Simulation summary

Al(CH3)2 adsorbed on Al-terminated θ-CuAl2(001) precovered with 15.7 Al per nm², 1.46 nm² cell / rev-vdW-DF2 / shortest aluminum-aluminum bond from adsorbate to surface 2.74 angstrom / d(Al–C) in the adsorbate 1.98 angstrom / d(C–H) in the adsorbate 1.10 angstrom
Al(CH3CH(CH2)CH3)2Cp adsorbed on the Al/Sc-terminated Al3Sc(111) surface / rev-vdW-DF2 / shortest aluminum-aluminum bond from adsorbate to surface 2.80 angstrom / shortest adsorbate-to-substrate Al–Sc bond distance 3.01 angstrom / shortest adsorbate-to-substrate C–Sc bond distance 2.54 angstrom / shortest adsorbate-to-substrate H–Sc bond distance 2.19 angstrom / length of the longest Al-C bond within the adsorbed species 2.21 angstrom / longest intra-adsorbate C-C bond length 1.55 angstrom
adsorbed Al(N(CH₃)₂)3Cl on the Al–Ir-terminated (110) surface of IrAl / rev-vdW-DF2 / shortest aluminum-aluminum bond from adsorbate to surface 3.08 angstrom / shortest adsorbate-to-substrate N–Al bond distance 2.06 angstrom / shortest adsorbate-to-substrate N–Ir bond distance 2.32 angstrom / length of the longest Al-N bond within the adsorbed species 1.94 angstrom / d(C–N) in the adsorbate 1.49 angstrom / d(Al–Cl) in the adsorbate 2.17 angstrom
AlH(CH₃)I adsorbate on Al₃Ti(110), Al-terminated / rev-vdW-DF2 / shortest aluminum-aluminum bond from adsorbate to surface 2.69 angstrom / shortest adsorbate-to-substrate Al–Ti bond distance 2.77 angstrom / shortest adsorbate-to-substrate H–Al bond distance 1.73 angstrom / shortest adsorbate-to-substrate I–Al bond distance 2.77 angstrom / d(Al–C) in the adsorbate 1.98 angstrom / d(C–H) in the adsorbate 1.10 angstrom